First-principles data

| Formula | Space group | Case | Functional | Remark | Result |
|---|---|---|---|---|---|
| Ta₂NbWC₂ (tantalum niobium tungsten carbide) | P3m1 | (112̄0) surface, 6.2 Å film | HSE | doubtful: it includes the strain energy of another functional's geometry | surface energy γ 3.8 J/m2 |
| intermetallic RhPtPdSn | Pmmm | neutral platinum vacancy defect (Vac(Pt)), 32-atom cell, from the pure elements | r2SCAN+SOC | doubtful: it includes the strain energy of another functional's geometry | E_form 1.3 eV |
| intermetallic Ru₂Co(0001) surface | P3̄m1 | 18.9 Å film | HISS | doubtful: it includes the strain energy of another functional's geometry | surface energy γ 2.5 J/m2 |
| Sc6AgTe2 | P-62m | (10-10) surface, 20.2 Å film | HSE | - | calculated band-gap energy 0.0 eV |